Computed values

With HISS, we obtain for Cu2NiPt [I4/mmm] (remark: doubtful: the cells may be in different spin or electronic states, so their differences needn't come from the stated change) a DOS near EF (about ±0.4 eV) of 0.434 states/eV per atom. With PBEsol, we obtain for Cu2C3S3 [P-1] (remark: doubtful: the average over energy may be far from the value at the Fermi level itself, and can even change the other way) a DOS near EF (about ±0.4 eV) of 0.212 states/eV per atom. With r²SCAN+rVV10, we obtain for NbW2S3Se3 [P3m1] a DOS near EF (about ±0.4 eV) of 0.255 states/eV per atom. Calculations on In3Al3N4As2 [Cm] with r²SCAN yield a DOS near EF (about ±0.4 eV) of 0.070 states/eV per atom. With r²SCAN+SOC, we obtain for an Ag_{Al} center (site 4 of 4) in Al8Mo3 [C2/m] (substitution level 1/24) a DOS near EF (about ±0.4 eV) of 0.286 states/eV per atom. With SOGGA11, we obtain for a Ga_{Au} center (site 4 of 4) in In2CuAu9 [P4/mmm] (substitution level 1/18) a DOS near EF (about ±0.4 eV) of 0.286 states/eV per atom. With HSE03, we obtain for W substituting for Co in VCo3 [Pm-3m] (1 in 24) a DOS near EF (about ±0.4 eV) of 0.468 states/eV per atom. With PBEsol, we obtain for a Nb_{W} center in B2 MoW [Pm-3m] (substitution level 1/16) a DOS near EF (about ±0.4 eV) of 0.534 states/eV per atom. Calculations on a Cu_{Ni} center in NiZr2Ge2 [C2/m] (substitution level 1/6) with HSE06 yield a DOS near EF (about ±0.4 eV) of 0.385 states/eV per atom. With SCAN+rVV10, we obtain for an Au_{Zn} center in AlZn4Cu4 [I4/mmm] (substitution level 1/12) a DOS near EF (about ±0.4 eV) of 0.239 states/eV per atom. With SG4, we obtain for a Ni_{Au} center (12-fold site) in AgAu6 [P4/mmm] (substitution level 1/24) a DOS near EF (about ±0.4 eV) of 0.381 states/eV per atom. With HISS, we obtain for SrPdZnGa [R3m] a DOS near EF (about ±0.4 eV) of 0.337 states/eV per atom. With LDA, we obtain for MoSe3 [Cmcm] a DOS near EF (about ±0.4 eV) of 0.581 states/eV per atom. With PBEsol, we obtain for In6Cu7 [R-3m] a DOS near EF (about ±0.4 eV) of 0.330 states/eV per atom. With LDA (VWN), we obtain for a Pb_{Ge} center in L12 Ni3Ge [Pm-3m] (substitution level 1/8) a DOS near EF (about ±0.4 eV) of 0.729 states/eV per atom. Calculations on I substituting for Te in Ni2AgTe3 [P-3m1] (1 in 18) with vdW-DF2 yield a DOS near EF (about ±0.4 eV) of 0.320 states/eV per atom.